First-principles data

AlGaPd (I4mm, tetragonal), substitutional Zn impurity at the Ga site, 1 in 9 | r²SCAN | lattice parameter a 3.324 angstrom | unit-cell parameter c 8.071 angstrom | average bond length at the dopant site (10 nearest neighbors) 2.704 angstrom | volume change per atom -0.758 %
GeSiCSn (Pmc21) | r²SCAN | lattice parameter a 3.743 angstrom | unit-cell parameter b 6.481 angstrom | unit-cell parameter c 5.981 angstrom
Mg3Hg2STe4 (Cm) | HSE | lattice parameter a 7.772 angstrom | unit-cell parameter b 4.510 angstrom | unit-cell parameter c 18.52 angstrom | density 5.251 g/cm³ | average nearest-neighbour interatomic distance 2.724 angstrom | average distance between S and its 4 nearest neighbours 2.627 angstrom
Pt3Fe2W (P4/mmm, tetragonal) | r²SCAN | lattice parameter a 2.735 angstrom | unit-cell parameter c 11.56 angstrom | density 16.92 g/cm³ | average nearest-neighbour interatomic distance 2.706 angstrom | average distance between W and its 12 nearest neighbours 2.763 angstrom
Cd4NaAs3 (R-3m, rhombohedral), substitutional Hg impurity at the Cd site (3-fold site), 1 in 16 | r²SCAN | lattice parameter a 4.482 angstrom | unit-cell parameter c 34.03 angstrom | average bond length at the dopant site (3 nearest neighbors) 2.636 angstrom | volume change per atom 0.412 %
Y15LuAs2P6Te8 (Cm) | r²SCAN | lattice parameter a 14.32 angstrom | unit-cell parameter b 8.271 angstrom | unit-cell parameter c 14.89 angstrom
Ca2Al2O5 (C2A) (Ima2, orthorhombic), substitutional As impurity at the O site (site 1 of 3), 10% As | HSE | lattice parameter a 15.74 angstrom | unit-cell parameter b 5.232 angstrom | unit-cell parameter c 5.244 angstrom | average bond length at the dopant site (2 nearest neighbors) 2.525 angstrom | volume change per atom 6.335 %
PdCo4Se8 (I-4m2, tetragonal), substitutional Fe impurity at the Co site, 1 in 8 | r²SCAN | lattice parameter a 7.062 angstrom | unit-cell parameter c 10.01 angstrom | average bond length at the dopant site (6 nearest neighbors) 2.455 angstrom | volume change per atom 0.683 %
Al2In4N5As (Cm, monoclinic) | r²SCAN | lattice parameter a 13.38 angstrom | unit-cell parameter b 3.436 angstrom | unit-cell parameter c 8.332 angstrom
ZnMgSr (P31m, trigonal) | r²SCAN | lattice parameter a 7.995 angstrom | unit-cell parameter c 4.510 angstrom
ordered PbS0.5Se0.25Te0.25 (P-1, triclinic), substitutional Bi impurity at the Te site, 1 in 4 | r²SCAN | lattice parameter a 4.352 angstrom | unit-cell parameter b 7.539 angstrom | unit-cell parameter c 15.11 angstrom | average bond length at the dopant site (6 nearest neighbors) 3.180 angstrom | volume change per atom -0.235 %
WCo2Ni (P4/mmm), Fe substituting for Ni, 1 in 8 | r²SCAN | lattice parameter a 3.606 angstrom | unit-cell parameter c 3.496 angstrom | average bond length at the dopant site (12 nearest neighbors) 2.516 angstrom | volume change per atom -0.101 %
ordered Pb2SnSe2.5Te0.5 (P3m1, trigonal) | r²SCAN | lattice parameter a 4.369 angstrom | unit-cell parameter c 21.65 angstrom
Au2Pt (I4/mmm, tetragonal), substitutional Fe impurity at the Pt site, 1 in 9 | r²SCAN | lattice parameter a 2.886 angstrom | unit-cell parameter c 11.99 angstrom | average bond length at the dopant site (12 nearest neighbors) 2.814 angstrom | volume change per atom -0.175 %
Sc5AsTe5 (C2/m, monoclinic) | r²SCAN | lattice parameter a 12.94 angstrom | unit-cell parameter b 5.806 angstrom | unit-cell parameter c 8.164 angstrom | density 5.360 g/cm³ | average nearest-neighbour interatomic distance 2.813 angstrom | β (conventional cell) 108.7 °
Al6P5Sb (P3m1, trigonal), substitutional Zn impurity at the Al site (site 5 of 6), 16.7% Zn | r²SCAN | lattice parameter a 3.908 angstrom | unit-cell parameter c 19.66 angstrom | average bond length at the dopant site (4 nearest neighbors) 2.393 angstrom | volume change per atom -0.686 %
GaZn2Ir4Ti (P4/mmm, tetragonal) | r²SCAN | lattice parameter a 4.261 angstrom | unit-cell parameter c 6.089 angstrom
Sn5Ge3Si4 (Pm, monoclinic), substitutional Ga impurity at the Si site (next to 2 Ge and 2 Si), 1 in 8 | r²SCAN | lattice parameter a 7.391 angstrom | unit-cell parameter b 4.143 angstrom | unit-cell parameter c 10.41 angstrom | average bond length at the dopant site (4 nearest neighbors) 2.462 angstrom | volume change per atom 0.377 %
PtCu3 (Pm-3m), Be substituting for Pt, 1 in 8 | GGA-PBEsol | lattice parameter a 3.648 angstrom | average bond length at the dopant site (12 nearest neighbors) 2.520 angstrom | volume change per atom -1.479 %
Cu2BeBr4 (I-42m, tetragonal), substitutional S impurity at the Br site, 1 in 20 | r²SCAN | lattice parameter a 5.666 angstrom | unit-cell parameter c 10.32 angstrom | average bond length at the dopant site (3 nearest neighbors) 2.102 angstrom | volume change per atom -0.584 %
MnCl4 (manganese(IV) chloride) (C2/c, monoclinic) | r2SCAN+rVV10 | lattice parameter a 11.27 angstrom | unit-cell parameter b 6.900 angstrom | unit-cell parameter c 5.836 angstrom
AlCuCr (P4/nmm, tetragonal), substitutional Zn impurity at the Al site, 1 in 8 | r²SCAN | lattice parameter a 2.940 angstrom | unit-cell parameter c 8.523 angstrom | average bond length at the dopant site (14 nearest neighbors) 2.696 angstrom | volume change per atom -0.053 %
Y6Si2SbTe3 (P-1, triclinic), substitutional Ga impurity at the Si site, 1 in 6 | r²SCAN | lattice parameter a 4.282 angstrom | unit-cell parameter b 8.698 angstrom | unit-cell parameter c 9.675 angstrom | average bond length at the dopant site (6 nearest neighbors) 2.905 angstrom | volume change per atom 0.303 %
InRuZr, film, in (010) orientation,, about 12 Å thick ({001} on the underlying tetragonal axes) | GGA-PBEsol | lattice parameter a 4.317 angstrom | unit-cell parameter b 4.386 angstrom | average nearest-neighbour interatomic distance 2.721 angstrom | thickness t measured between outermost atomic centres 9.449 angstrom